Computed values

| compound | theory | remark | rate per path of hopping in the easiest direction (25 °C) [s⁻¹] | rate per path of hopping in the easiest direction (100 °C) [s⁻¹] | rate per path of hopping in the easiest direction (250 °C) [s⁻¹] | rate per path of hopping in the easiest direction (400 °C) [s⁻¹] |
|---|---|---|---|---|---|---|
| single B atom adsorbed on Ru(0001) | transition-state theory on RPBE with r2SCAN+rVV10's prefactor | the same calculation in r2SCAN+rVV10 missed its lab check on barriers | 42000 | 2e+06 | 1.7e+08 | 1.9e+09 |